Relaxed structures from a DFT study of a Si vacancy near the interface of Si2N2O on Si(001)

They can include metastable forms and reference structures, such as a clean host or a free molecule. Learned potentials proposed many of the starting structures, and made any amorphous part.

A periodic cell (H8N50O25Si160, charge -3, net moment 1 μB), relaxed in r2SCAN:
243
Lattice="11.5491 0 0 0 11.5491 0 -0.0578 0.2343 28.0609" pbc="T T T"
O 7.339 7.516 0.101
N 11.314 0.253 0.174
N 3.484 3.353 0.354
Si 9.481 3.936 0.748
Si 6.526 11.516 0.704
Si 1.367 0.354 0.924
Si 5.877 7.663 0.887
Si 1.346 7.79 0.922
Si 9.686 0.125 1.008
Si 5.078 3.711 0.959
Si 10.461 7.838 1.016
Si 2.064 4.041 1.159
Si 5.786 1.832 2.148
Si 9.609 5.9 2.103
Si 5.94 9.679 2.129
Si 1.877 9.832 2.069
Si 5.574 5.743 2.202
Si 9.505 2.091 2.278
Si 9.737 9.706 2.283
Si 1.648 2.115 2.444
Si 1.899 6.008 2.382
Si 3.874 9.797 3.418
Si 3.777 1.965 3.544
Si 7.626 5.866 3.471
Si 7.602 2.04 3.629
Si 11.454 5.827 3.635
Si 7.765 9.665 3.608
Si 3.81 5.984 3.708
Si 0.069 9.783 3.656
Si 11.334 2.081 3.781
Si 3.772 0.078 4.949
Si 3.813 3.953 4.911
Si 7.662 4.003 4.942
Si 7.67 0.082 4.958
Si 7.671 7.752 4.964
Si 11.508 7.812 4.98
Si 3.827 7.941 4.97
Si 11.477 0.112 5.06
Si 11.446 3.996 5.087
Si 5.719 0.1 6.302
Si 1.905 3.988 6.302
Si 5.728 4.005 6.298
Si 5.744 7.845 6.339
Si 1.863 0.082 6.389
Si 9.547 0.091 6.395
Si 9.524 4.045 6.41
Si 1.888 7.832 6.352
Si 9.582 7.808 6.373
Si 1.923 2.079 7.646
Si 5.758 2.059 7.643
Si 9.583 2.075 7.69
Si 1.82 5.888 7.706
Si 5.721 5.907 7.71
Si 5.701 9.756 7.714
Si 9.658 5.937 7.818
Si 1.763 9.711 7.795
Si 9.554 9.731 7.768
Si 7.663 2.034 9.049
Si 3.838 2.064 9.015
Si 0.006 2.238 8.984
Si 3.755 5.873 9.036
Si 7.664 5.9 9.092
Si 3.754 9.73 9.065
Si 7.605 9.747 9.099
Si 0.01 6.243 9.234
Si 11.401 9.738 9.262
Si 0.032 0.322 10.261
Si 7.724 0.137 10.447
Si 3.849 0.155 10.386
Si 3.789 3.949 10.435
Si 7.657 3.937 10.437
Si -0.011 4.138 10.372
Si 3.555 7.779 10.388
Si 7.492 7.815 10.458
Si 1.919 0.196 11.725
Si 5.496 7.714 11.691
Si 1.576 7.867 11.713
Si 9.758 11.58 11.676
Si 5.763 0.108 11.776
Si 5.719 3.879 11.798
Si 9.625 3.935 11.758
Si 1.861 3.974 11.828
Si 10.874 9.333 11.784
Si 9.015 8.025 12.245
Si 5.718 9.634 12.982
Si 2.068 9.771 12.998
Si 9.712 1.946 13.115
Si 5.699 5.806 13.125
Si 9.495 5.877 13.116
Si 1.872 5.963 13.101
Si 1.907 2.035 13.244
Si 5.747 1.989 13.251
Si 7.766 9.218 13.979
Si 0.066 9.814 14.116
Si 11.456 5.995 14.397
Si 3.88 9.734 14.38
Si 7.794 1.824 14.475
Si 7.626 5.647 14.514
Si 3.8 5.806 14.502
Si -0.013 2.036 14.671
Si 3.813 1.993 14.699
Si 7.817 11.146 15.38
Si -0.025 8.04 15.598
Si 7.577 7.638 15.734
Si 3.78 7.805 15.711
Si -0.001 4.176 15.838
Si 11.486 11.445 15.848
Si 7.827 3.75 15.908
Si 3.885 11.466 15.933
Si 3.81 4.005 16.075
Si 5.974 10.635 16.792
Si 9.559 8.181 16.864
Si 1.839 7.868 17.042
Si 5.656 8.139 17.044
Si 9.423 11.057 17.096
Si 5.889 3.624 17.203
Si 1.865 11.097 17.209
Si 9.744 4.371 17.32
Si 1.802 4.631 17.305
O 9.251 0.946 17.941
N 1.69 6.297 18.014
N 1.918 9.444 17.965
N 9.115 9.553 18.031
N 6.067 2.149 18.259
H 10.106 3.32 18.303
Si 9.785 6.558 18.439
O 5.335 7.247 18.442
O 1.513 3.504 18.499
N 1.949 0.652 18.581
N 6.305 4.654 18.614
Si 6.201 0.443 18.652
N 8.282 7.131 19.095
Si 8.858 1.417 19.432
Si 1.746 2.19 19.401
Si 5.517 5.949 19.411
Si 6.633 3.221 19.484
Si 8.319 8.831 19.453
N 4.883 11.173 19.526
N 11.033 7.044 19.636
Si 3.346 0.329 19.66
Si 1.126 6.548 19.658
Si 1.68 9.451 19.661
N 7.514 0.44 19.852
N 8.239 2.973 19.933
H 7.951 6.654 19.926
O 6.835 9.357 19.939
N 3.387 2.029 19.968
N 4.119 5.12 20.003
O 0.107 9.658 20.04
N 2.12 7.904 20.328
O 10.139 1.15 20.397
N 2.558 10.624 20.589
Si 4.124 3.397 20.66
Si 10.863 8.397 20.707
Si 5.516 9.998 20.711
O 5.718 3.1 20.843
N 1.342 5.31 20.777
O 6.277 6.449 20.832
N 0.817 2.475 20.927
N 9.245 8.793 20.93
Si 3.002 5.461 21.238
N 4.736 8.58 21.423
Si 7.486 0.329 21.563
Si 10.849 2.047 21.555
Si 8.434 3.247 21.637
O 10.046 3.475 21.747
Si 1.337 3.894 21.774
Si 3.081 8.122 21.793
N 3.054 3.865 21.871
N 6.007 11.14 21.958
H 7.708 4.433 22.075
Si 5.915 7.44 22.094
O -0.02 8.185 22.183
Si 2.427 10.778 22.259
N 8.697 10.975 22.332
N 8.029 1.767 22.464
N 3.055 6.576 22.513
Si 8.69 9.291 22.465
N 7.182 8.457 22.74
O 3.604 11.722 22.75
O 1.075 11.426 22.816
N 2.588 9.255 22.969
Si 5.133 0.323 23.213
N 10.743 1.412 23.186
Si 9.123 0.719 23.395
N 5.155 2.037 23.38
H 6.03 2.542 23.413
N 0.794 4.263 23.43
N 5.378 6.389 23.468
H 6.824 8.757 23.648
Si 11.097 8.078 23.741
Si 0.8 1.079 23.876
O 7.937 6.045 23.875
N 10.52 6.505 23.94
N 9.738 9.139 23.907
N 2.183 2.124 23.958
Si 3.768 5.977 23.994
Si 3.858 2.603 24.303
N 3.48 4.315 24.441
Si 11.311 5.108 24.425
Si 6.516 5.971 24.623
Si 2.194 9.361 24.626
Si 1.872 3.678 24.673
Si 9.202 5.947 24.833
N 0.878 8.22 24.838
N 5.418 11.365 24.814
H 1.777 10.698 24.923
N 8.517 11.583 24.899
N 9.868 4.361 25.023
H 5.249 10.415 25.118
O 6.518 4.479 25.248
Si 9.203 10.051 25.273
O 0.541 0.711 25.437
N 3.207 6.794 25.413
O 3.451 9.306 25.722
O 6.431 7.127 25.774
N 0.667 5.541 25.871
Si 1.509 6.993 25.883
N 4.107 2.072 25.97
Si 5.41 0.981 26.078
N 6.852 1.967 26.137
O 8.067 9.202 26.085
O 8.908 6.701 26.244
N 9.784 1.755 26.318
N 1.611 3.245 26.337
O 10.402 10.503 26.283
Si 8.248 0.995 26.375
Si 9.749 3.448 26.462
Si 10.967 0.493 26.553
Si 6.859 3.629 26.62
Si 7.692 7.724 26.612
Si 3.543 7.963 26.657
Si 2.926 2.446 27.158
Si 0.786 4.431 27.273
N 8.357 3.899 27.369
N 1.981 7.694 27.393
O 5.444 11.673 27.468
O 5.765 4.223 27.605
N 10.771 4.006 27.704
O 4.715 8.058 27.727
H 9.987 8.228 27.667
O 2.384 1.029 27.801
N 8.13 0.31 28.006

A periodic cell (H8N50O25Si160, charge +2), relaxed in HSE06:
243
Lattice="11.5491 0 0 0 11.5491 0 -0.0578 0.2343 28.0609" pbc="T T T"
O 7.347 7.499 0.097
N 11.333 0.244 0.172
N 3.513 3.337 0.385
Si 9.51 3.933 0.725
Si 6.562 11.524 0.688
Si 1.382 0.353 0.9
Si 5.891 7.649 0.861
Si 1.37 7.778 0.904
Si 9.713 0.126 0.981
Si 5.103 3.708 0.96
Si 10.484 7.827 1.012
Si 2.087 4.038 1.142
Si 1.903 9.824 2.04
Si 9.634 5.889 2.096
Si 5.978 9.668 2.104
Si 5.837 1.842 2.176
Si 5.597 5.735 2.206
Si 9.543 2.087 2.261
Si 9.77 9.704 2.258
Si 1.675 2.112 2.425
Si 1.931 6 2.37
Si 3.907 9.785 3.377
Si 3.801 1.962 3.521
Si 7.661 5.84 3.464
Si 7.672 2.042 3.645
Si 11.485 5.802 3.607
Si 7.806 9.642 3.581
Si 0.105 9.771 3.619
Si 3.832 5.961 3.699
Si 11.364 2.084 3.763
Si 3.841 0.069 4.891
Si 7.708 0.054 4.926
Si 3.837 3.934 4.905
Si 7.704 7.726 4.93
Si -0.001 7.794 4.92
Si 3.882 7.929 4.921
Si 11.521 0.101 5.011
Si 7.729 4.003 4.961
Si 11.489 3.99 5.079
Si 1.924 0.134 6.293
Si 5.763 0.09 6.265
Si 9.603 0.116 6.348
Si 1.922 3.958 6.315
Si 5.769 3.966 6.257
Si 1.935 7.8 6.271
Si 5.785 7.823 6.304
Si 9.635 7.771 6.317
Si 9.611 4.057 6.442
Si 5.764 2.038 7.611
Si 5.791 5.863 7.635
Si 1.945 9.716 7.637
Si 1.934 2.043 7.667
Si 9.585 2.061 7.688
Si 1.956 5.894 7.686
Si 5.756 9.746 7.659
Si 9.524 9.691 7.688
Si 9.719 5.984 7.867
Si 11.526 10.046 8.818
Si 3.857 2.037 9.002
Si 7.651 2.046 9.019
Si -0.012 2.111 8.985
Si 3.884 5.807 9
Si 3.838 9.728 9.038
Si 7.689 5.858 9.055
Si 7.625 9.769 9.08
Si 0.181 6.042 9.277
Si 3.734 7.732 10.291
Si 3.827 0.138 10.366
Si -0.022 0.205 10.406
Si 7.625 0.164 10.414
Si 3.817 3.908 10.426
Si 7.654 3.926 10.432
Si 7.518 7.797 10.353
Si 0.017 3.976 10.456
Si 1.688 7.582 11.432
Si 1.914 0.129 11.732
Si 9.576 0.178 11.716
Si 5.595 7.711 11.724
Si 5.702 0.137 11.786
Si 1.905 3.841 11.844
Si 5.724 3.872 11.803
Si 9.602 3.911 11.767
Si 9.236 7.791 11.91
Si 1.794 9.604 12.792
Si 5.635 9.667 12.966
Si 9.674 9.759 12.963
Si 1.864 5.848 13.062
Si 5.706 5.802 13.121
Si 9.54 5.827 13.125
Si 9.652 2.013 13.203
Si 1.884 1.947 13.285
Si 5.703 2.005 13.271
Si 7.61 9.442 14.17
Si 3.675 9.615 14.258
Si 0.028 9.807 14.295
Si 11.483 5.988 14.401
Si 7.718 1.912 14.531
Si 7.619 5.728 14.5
Si 3.797 5.787 14.486
Si 3.775 1.954 14.72
Si 11.514 2.031 14.707
Si 7.671 11.311 15.56
Si 7.587 7.701 15.748
Si 3.742 7.775 15.706
Si 11.513 7.983 15.681
Si 7.802 3.846 15.925
Si -0.011 4.183 15.858
Si 3.751 11.374 15.852
Si 11.443 11.483 15.947
Si 3.775 3.985 16.072
Si 9.543 8.201 16.918
Si 5.817 10.644 16.852
Si 5.626 8.143 17.045
Si 1.841 7.85 17.1
Si 5.866 3.648 17.228
Si 9.366 11.085 17.16
Si 9.721 4.409 17.326
Si 1.788 4.635 17.339
Si 1.824 11.079 17.27
O 9.265 0.976 17.975
N 1.676 6.293 18.032
N 1.9 9.427 17.984
N 9.096 9.569 18.04
N 6.065 2.172 18.243
H 10.066 3.322 18.262
O 5.305 7.232 18.401
O 1.493 3.478 18.475
Si 9.768 6.57 18.481
N 1.947 0.643 18.594
N 6.284 4.668 18.611
Si 6.151 0.48 18.705
N 8.255 7.148 19.084
Si 1.732 2.191 19.425
Si 5.485 5.955 19.42
Si 8.843 1.439 19.466
Si 6.63 3.238 19.494
Si 8.297 8.839 19.482
N 11.018 7.036 19.645
N 4.859 11.183 19.56
Si 3.322 0.327 19.705
Si 1.112 6.545 19.697
Si 1.659 9.441 19.697
N 7.488 0.463 19.85
N 8.237 2.999 19.933
H 7.882 6.668 19.898
O 6.812 9.381 19.911
N 3.373 2.033 19.963
N 4.097 5.114 19.994
O 0.083 9.643 20.027
N 2.105 7.896 20.341
O 10.124 1.157 20.412
N 2.535 10.616 20.608
Si 4.113 3.397 20.664
Si 10.846 8.396 20.724
Si 5.512 10.001 20.742
O 5.706 3.1 20.831
N 1.338 5.295 20.784
O 6.256 6.465 20.814
N 0.808 2.473 20.928
N 9.227 8.79 20.936
Si 2.994 5.457 21.247
N 4.728 8.581 21.423
Si 7.484 0.331 21.576
Si 10.84 2.05 21.57
Si 8.434 3.255 21.652
O 10.044 3.479 21.749
Si 1.336 3.882 21.793
Si 3.08 8.122 21.807
N 3.054 3.862 21.877
N 6.01 11.142 21.971
H 7.698 4.433 22.089
Si 5.903 7.439 22.1
O -0.035 8.185 22.188
Si 2.425 10.771 22.287
N 8.696 10.973 22.334
N 8.039 1.764 22.457
N 3.065 6.572 22.511
Si 8.679 9.29 22.481
N 7.163 8.47 22.729
O 3.612 11.714 22.748
O 1.08 11.43 22.831
N 2.587 9.247 22.985
Si 5.134 0.323 23.229
N 10.748 1.413 23.192
Si 9.134 0.716 23.392
N 5.164 2.034 23.388
H 6.038 2.538 23.413
N 0.794 4.253 23.436
N 5.383 6.388 23.467
H 6.773 8.813 23.607
Si 11.092 8.077 23.751
Si 0.81 1.087 23.879
O 7.944 6.052 23.875
N 9.729 9.134 23.913
N 2.191 2.133 23.964
Si 3.776 5.974 23.993
N 10.527 6.504 23.955
Si 3.864 2.608 24.301
N 3.487 4.319 24.44
Si 11.312 5.103 24.423
Si 6.525 5.988 24.624
Si 2.19 9.355 24.642
Si 1.883 3.688 24.678
Si 9.204 5.948 24.838
N 0.874 8.217 24.848
N 5.423 11.367 24.83
H 1.77 10.695 24.93
N 8.534 11.59 24.903
N 9.874 4.364 25.033
H 5.213 10.429 25.143
O 6.538 4.506 25.277
Si 9.209 10.053 25.278
O 0.559 0.715 25.441
N 3.209 6.798 25.406
O 3.444 9.307 25.745
O 6.433 7.153 25.764
N 0.693 5.52 25.861
Si 1.514 6.985 25.868
N 4.13 2.088 25.973
Si 5.429 0.998 26.074
N 6.876 1.976 26.147
O 8.088 9.213 26.115
O 8.906 6.7 26.248
N 9.803 1.755 26.338
N 1.642 3.241 26.349
O 10.407 10.506 26.292
Si 8.268 1.001 26.367
Si 10.979 0.488 26.54
Si 9.771 3.447 26.46
Si 6.887 3.637 26.622
Si 7.698 7.73 26.599
Si 3.546 7.954 26.651
Si 2.952 2.444 27.154
Si 0.808 4.426 27.255
N 8.385 3.895 27.386
N 1.984 7.672 27.393
O 5.459 11.715 27.489
O 5.812 4.217 27.639
N 10.8 4.002 27.709
H 10.01 8.191 27.666
O 2.416 1.032 27.816
O 4.697 8.028 27.75
N 8.152 0.319 28.017

A periodic cell (H8N50O25Si160, charge +1, net moment 1 μB), relaxed in HSE06:
243
Lattice="11.5491 0 0 0 11.5491 0 -0.0578 0.2343 28.0609" pbc="T T T"
O 7.348 7.497 0.093
N 11.34 0.243 0.169
N 3.519 3.34 0.378
Si 9.518 3.93 0.73
Si 6.566 11.525 0.693
Si 1.389 0.351 0.904
Si 5.894 7.65 0.864
Si 1.373 7.777 0.907
Si 9.72 0.123 0.985
Si 5.111 3.711 0.956
Si 10.488 7.825 1.016
Si 2.092 4.037 1.144
Si 1.906 9.822 2.046
Si 9.641 5.888 2.103
Si 5.981 9.667 2.108
Si 5.845 1.852 2.168
Si 5.602 5.735 2.209
Si 9.552 2.086 2.264
Si 9.776 9.702 2.264
Si 1.682 2.111 2.428
Si 1.935 5.999 2.372
Si 3.911 9.786 3.384
Si 3.812 1.96 3.519
Si 7.667 5.843 3.472
Si 7.675 2.047 3.641
Si 11.492 5.806 3.617
Si 7.81 9.645 3.586
Si 0.109 9.772 3.63
Si 3.836 5.962 3.703
Si 11.373 2.081 3.77
Si 3.834 0.073 4.894
Si 7.713 0.065 4.922
Si 3.841 3.933 4.907
Si 7.719 7.729 4.941
Si 0.006 7.795 4.937
Si 3.88 7.928 4.929
Si 11.521 0.104 5.023
Si 7.744 4.005 4.967
Si 11.497 3.991 5.083
Si 1.929 0.105 6.305
Si 5.765 0.085 6.257
Si 9.59 0.103 6.348
Si 1.929 3.951 6.324
Si 5.777 3.959 6.256
Si 1.941 7.816 6.296
Si 5.792 7.824 6.304
Si 9.643 7.792 6.343
Si 9.627 4.064 6.458
Si 5.768 2.029 7.611
Si 5.806 5.858 7.631
Si 1.931 2.028 7.663
Si 9.595 2.055 7.682
Si 1.965 5.893 7.691
Si 1.891 9.727 7.669
Si 5.755 9.745 7.661
Si 9.572 9.725 7.7
Si 9.754 5.997 7.889
Si 3.856 2.021 8.997
Si 7.661 2.035 9.013
Si -0.01 2.082 8.995
Si 3.899 5.797 8.997
Si 3.821 9.714 9.017
Si 11.516 9.803 9.008
Si 7.706 5.853 9.051
Si 7.644 9.764 9.053
Si 0.225 6.053 9.334
Si 3.741 7.723 10.284
Si 7.528 7.798 10.336
Si 3.822 0.118 10.361
Si 7.635 0.149 10.408
Si -0.021 0.166 10.359
Si 3.824 3.893 10.42
Si 7.665 3.916 10.425
Si 0.032 3.955 10.441
Si 1.662 7.526 11.382
Si 1.895 0.105 11.714
Si 9.598 0.17 11.701
Si 5.605 7.706 11.713
Si 5.705 0.128 11.771
Si 1.911 3.815 11.841
Si 5.733 3.864 11.794
Si 9.619 3.896 11.756
Si 9.267 7.785 11.869
Si 1.787 9.566 12.754
Si 9.669 9.75 12.948
Si 1.881 5.83 13.047
Si 5.641 9.661 12.959
Si 5.716 5.796 13.109
Si 9.56 5.823 13.097
Si 9.655 1.999 13.191
Si 1.89 1.918 13.274
Si 5.708 1.994 13.26
Si 7.617 9.456 14.164
Si 3.666 9.598 14.232
Si 0.031 9.792 14.272
Si 11.498 5.977 14.386
Si 7.723 1.909 14.523
Si 7.635 5.733 14.478
Si 3.807 5.775 14.476
Si 3.779 1.94 14.709
Si -0.031 2.019 14.694
Si 7.67 11.313 15.558
Si 7.594 7.704 15.731
Si 3.748 7.766 15.693
Si -0.031 7.974 15.667
Si -0.006 4.173 15.846
Si 3.751 11.358 15.835
Si 7.807 3.85 15.909
Si 11.446 11.469 15.93
Si 3.78 3.973 16.062
Si 5.819 10.641 16.843
Si 9.548 8.196 16.908
Si 5.632 8.137 17.031
Si 1.845 7.843 17.087
Si 9.369 11.079 17.15
Si 5.873 3.644 17.215
Si 9.726 4.404 17.313
Si 1.791 4.627 17.326
Si 1.827 11.072 17.257
O 9.277 0.967 17.974
N 1.681 6.285 18.025
N 1.904 9.42 17.978
N 9.1 9.563 18.035
N 6.071 2.166 18.236
H 10.062 3.321 18.257
O 5.313 7.227 18.394
O 1.495 3.474 18.472
Si 9.771 6.565 18.47
N 1.951 0.637 18.586
N 6.288 4.661 18.606
Si 6.152 0.472 18.695
N 8.261 7.141 19.084
Si 1.734 2.185 19.415
Si 5.49 5.951 19.41
Si 8.847 1.432 19.46
Si 6.633 3.231 19.485
Si 8.302 8.834 19.474
N 11.022 7.03 19.639
N 4.862 11.181 19.563
Si 3.324 0.322 19.698
Si 1.116 6.538 19.687
Si 1.664 9.435 19.688
N 7.491 0.457 19.846
N 8.239 2.992 19.93
H 7.893 6.662 19.9
O 6.818 9.375 19.913
N 3.374 2.028 19.958
N 4.102 5.11 19.99
O 0.088 9.637 20.024
N 2.109 7.89 20.335
O 10.125 1.152 20.412
N 2.537 10.611 20.603
Si 4.116 3.393 20.657
Si 10.85 8.389 20.718
Si 5.516 9.999 20.739
O 5.708 3.094 20.824
N 1.342 5.292 20.78
O 6.257 6.461 20.809
N 0.81 2.469 20.923
N 9.232 8.787 20.931
Si 2.999 5.454 21.241
N 4.731 8.579 21.42
Si 7.488 0.327 21.571
Si 10.843 2.046 21.567
Si 8.436 3.249 21.646
O 10.045 3.475 21.746
Si 1.34 3.878 21.787
Si 3.083 8.118 21.801
N 3.058 3.858 21.871
N 6.015 11.137 21.971
H 7.7 4.428 22.083
Si 5.907 7.436 22.095
O -0.033 8.179 22.184
Si 2.428 10.766 22.281
N 8.7 10.97 22.33
N 8.041 1.759 22.455
N 3.071 6.568 22.506
Si 8.684 9.287 22.475
N 7.169 8.464 22.726
O 3.617 11.708 22.743
O 1.085 11.428 22.827
N 2.589 9.242 22.979
Si 5.138 0.32 23.227
N 10.751 1.409 23.189
Si 9.136 0.713 23.39
N 5.165 2.032 23.384
H 6.04 2.534 23.413
N 0.798 4.249 23.431
N 5.388 6.384 23.463
H 6.785 8.795 23.61
Si 11.095 8.073 23.747
Si 0.813 1.085 23.878
O 7.95 6.049 23.87
N 9.734 9.132 23.909
N 2.195 2.131 23.961
Si 3.78 5.971 23.989
N 10.531 6.5 23.952
Si 3.867 2.605 24.301
N 3.49 4.316 24.436
Si 11.317 5.099 24.421
Si 6.532 5.984 24.62
Si 2.194 9.35 24.638
Si 1.886 3.686 24.677
Si 9.209 5.944 24.835
N 0.878 8.212 24.843
N 5.426 11.367 24.828
H 1.772 10.689 24.924
N 8.537 11.588 24.901
N 9.878 4.361 25.031
H 5.222 10.428 25.142
O 6.548 4.502 25.27
Si 9.214 10.052 25.275
O 0.563 0.711 25.438
N 3.214 6.797 25.401
O 3.448 9.304 25.74
O 6.44 7.152 25.757
N 0.702 5.515 25.855
Si 1.519 6.982 25.867
N 4.134 2.086 25.971
Si 5.434 0.997 26.075
N 6.88 1.976 26.144
O 8.092 9.21 26.109
O 8.909 6.698 26.244
N 9.808 1.753 26.332
N 1.646 3.238 26.346
O 10.413 10.504 26.286
Si 8.273 1 26.37
Si 10.985 0.487 26.542
Si 9.775 3.445 26.461
Si 6.892 3.637 26.622
Si 7.702 7.728 26.598
Si 3.549 7.951 26.65
Si 2.957 2.443 27.156
Si 0.815 4.423 27.257
N 8.389 3.893 27.386
N 1.987 7.669 27.39
O 5.467 11.712 27.486
O 5.812 4.226 27.627
N 10.804 4.003 27.705
O 4.704 8.027 27.744
H 10.014 8.188 27.669
O 2.421 1.031 27.813
N 8.158 0.319 28.016

A periodic cell (H8N50O25Si160), relaxed in HSE06:
243
Lattice="11.5491 0 0 0 11.5491 0 -0.0578 0.2343 28.0609" pbc="T T T"
O 7.333 7.496 0.098
N 11.331 0.229 0.173
N 3.504 3.324 0.391
Si 9.514 3.914 0.745
Si 6.551 11.513 0.705
Si 1.38 0.335 0.91
Si 5.877 7.638 0.874
Si 1.361 7.762 0.915
Si 9.71 0.105 0.993
Si 5.09 3.683 0.993
Si 10.475 7.805 1.029
Si 2.076 4.018 1.157
Si 9.628 5.868 2.12
Si 5.961 9.651 2.124
Si 1.89 9.804 2.06
Si 5.812 1.813 2.208
Si 5.581 5.723 2.229
Si 9.54 2.061 2.278
Si 9.763 9.683 2.275
Si 1.663 2.089 2.438
Si 1.917 5.982 2.382
Si 3.886 9.755 3.41
Si 7.65 5.823 3.488
Si 3.77 1.902 3.561
Si 11.478 5.786 3.635
Si 7.795 9.621 3.598
Si 0.093 9.746 3.648
Si 7.662 2.018 3.658
Si 3.808 5.938 3.726
Si 11.362 2.048 3.789
Si 3.834 3.893 4.915
Si 7.688 11.584 4.942
Si 7.742 3.98 4.98
Si 7.702 7.708 4.959
Si 11.532 7.771 4.964
Si 3.841 7.903 4.964
Si 3.758 11.559 4.959
Si 11.497 0.07 5.052
Si 11.495 3.962 5.093
Si 5.724 0.068 6.263
Si 1.93 3.881 6.329
Si 5.774 3.939 6.261
Si 5.767 7.807 6.315
Si 9.565 0.078 6.368
Si 1.902 7.772 6.35
Si 9.621 7.774 6.372
Si 1.845 11.525 6.423
Si 9.63 4.046 6.473
Si 5.758 2.012 7.62
Si 5.83 5.839 7.634
Si 1.917 1.962 7.681
Si 9.585 2.035 7.691
Si 1.995 5.817 7.689
Si 5.665 9.737 7.659
Si 9.499 9.714 7.729
Si 9.789 5.972 7.91
Si 1.7 9.578 7.867
Si 3.849 1.994 9.007
Si 7.652 2.038 9.024
Si 11.528 1.996 9.007
Si 3.931 5.774 8.999
Si 3.749 9.677 9.045
Si 7.55 9.772 9.036
Si 7.729 5.881 9.052
Si 0.298 5.975 9.344
Si 11.227 9.533 9.323
Si 3.841 7.696 10.308
Si 7.652 7.836 10.337
Si 3.801 0.096 10.375
Si 11.461 0.092 10.396
Si 7.624 0.152 10.415
Si 0.059 3.88 10.438
Si 3.848 3.874 10.424
Si 7.693 3.936 10.417
Si 9.806 8.039 11.29
Si 1.766 7.453 11.383
Si 9.654 3.963 11.749
Si 5.73 7.729 11.706
Si 1.867 11.621 11.714
Si 5.695 0.133 11.775
Si 9.565 0.205 11.758
Si 1.938 3.789 11.846
Si 5.763 3.879 11.79
Si 9.711 6.057 12.831
Si 1.791 9.529 12.75
Si 9.607 9.716 12.897
Si 5.662 9.673 12.973
Si 1.954 5.802 13.066
Si 5.785 5.824 13.093
Si 9.645 2.068 13.193
Si 1.891 1.896 13.272
Si 5.717 2.01 13.256
Si 7.652 9.544 14.167
Si 3.675 9.599 14.224
Si -0.008 9.803 14.216
Si 7.785 5.854 14.329
Si -0.027 6.012 14.32
Si 7.727 1.965 14.531
Si 3.88 5.78 14.477
Si 3.786 1.944 14.702
Si 11.515 2.037 14.684
Si -0.018 7.998 15.635
Si 7.665 11.369 15.565
Si 3.765 7.776 15.691
Si 7.618 7.755 15.688
Si 7.836 3.965 15.829
Si -0.007 4.211 15.799
Si 3.756 11.364 15.829
Si 11.443 11.47 15.899
Si 3.801 3.982 16.056
Si 5.83 10.667 16.839
Si 9.56 8.224 16.887
Si 5.657 8.155 17.013
Si 1.849 7.86 17.066
Si 9.369 11.108 17.139
Si 5.91 3.69 17.184
Si 1.822 11.086 17.238
Si 9.732 4.447 17.273
Si 1.79 4.646 17.297
O 9.31 0.988 17.987
N 1.683 6.3 18.012
N 1.903 9.434 17.971
N 9.107 9.588 18.029
N 6.112 2.195 18.203
H 10.034 3.352 18.215
O 1.481 3.491 18.446
Si 9.775 6.592 18.446
O 5.332 7.249 18.387
N 1.943 0.65 18.578
N 6.306 4.686 18.601
Si 6.155 0.494 18.68
N 8.268 7.163 19.076
Si 1.727 2.205 19.392
Si 5.504 5.973 19.399
Si 8.854 1.449 19.461
Si 6.646 3.25 19.467
Si 8.307 8.857 19.459
N 11.026 7.045 19.629
N 4.864 11.216 19.573
Si 3.32 0.342 19.687
Si 1.12 6.552 19.669
Si 1.667 9.45 19.678
N 7.492 0.479 19.844
N 3.368 2.053 19.936
N 8.248 3.01 19.934
H 7.912 6.683 19.896
O 6.824 9.396 19.917
N 4.113 5.13 19.981
O 0.095 9.65 20.034
N 2.115 7.903 20.328
O 10.121 1.165 20.429
Si 4.119 3.411 20.636
N 2.539 10.627 20.598
Si 10.851 8.397 20.71
Si 5.517 10.021 20.732
O 5.709 3.098 20.8
N 1.349 5.307 20.769
O 6.261 6.478 20.808
N 0.809 2.489 20.914
N 9.236 8.803 20.924
Si 3.006 5.47 21.229
N 4.735 8.598 21.422
Si 7.49 0.341 21.567
Si 10.847 2.064 21.572
Si 8.435 3.26 21.648
O 10.044 3.49 21.761
Si 1.347 3.894 21.776
Si 3.085 8.13 21.793
N 3.066 3.873 21.86
N 6.021 11.149 21.974
H 7.694 4.435 22.087
Si 5.909 7.45 22.093
O -0.04 8.169 22.18
Si 2.428 10.777 22.276
N 8.7 10.981 22.329
N 8.04 1.771 22.461
N 3.075 6.581 22.5
Si 8.686 9.297 22.466
N 7.178 8.463 22.731
O 1.087 11.44 22.828
O 3.618 11.711 22.752
N 2.581 9.25 22.974
Si 5.141 0.326 23.229
N 10.752 1.421 23.194
Si 9.135 0.722 23.391
N 5.164 2.038 23.39
H 6.038 2.543 23.407
N 0.801 4.261 23.426
N 5.386 6.392 23.466
H 6.811 8.774 23.629
Si 11.088 8.069 23.742
Si 0.812 1.092 23.881
O 7.94 6.032 23.883
N 9.733 9.136 23.904
N 2.192 2.139 23.962
Si 3.777 5.978 23.983
N 10.519 6.498 23.959
Si 3.865 2.61 24.305
N 3.489 4.322 24.435
Si 11.312 5.097 24.42
Si 6.52 5.987 24.631
Si 2.185 9.348 24.632
Si 1.884 3.695 24.677
Si 9.201 5.937 24.845
N 0.872 8.205 24.837
N 5.424 11.37 24.831
H 1.752 10.682 24.926
N 8.535 11.588 24.902
N 9.876 4.355 25.037
H 5.215 10.43 25.141
O 6.522 4.514 25.305
Si 9.213 10.052 25.271
O 0.559 0.717 25.441
N 3.207 6.798 25.4
O 3.435 9.303 25.741
O 6.434 7.165 25.757
N 0.696 5.51 25.857
Si 1.511 6.978 25.867
N 4.127 2.085 25.976
Si 5.429 0.997 26.081
N 6.876 1.973 26.148
O 8.097 9.207 26.112
N 9.801 1.748 26.34
N 1.644 3.239 26.347
O 8.898 6.69 26.252
O 10.415 10.5 26.28
Si 8.266 0.993 26.376
Si 10.981 0.483 26.545
Si 9.77 3.44 26.468
Si 6.885 3.63 26.641
Si 7.696 7.729 26.606
Si 3.537 7.951 26.652
Si 2.947 2.436 27.162
Si 0.809 4.418 27.263
N 8.386 3.887 27.393
N 1.975 7.665 27.391
O 5.458 11.711 27.491
N 10.799 3.995 27.712
O 5.813 4.184 27.672
O 4.692 8.019 27.747
H 10 8.169 27.682
O 2.406 1.022 27.813
N 8.146 0.308 28.02
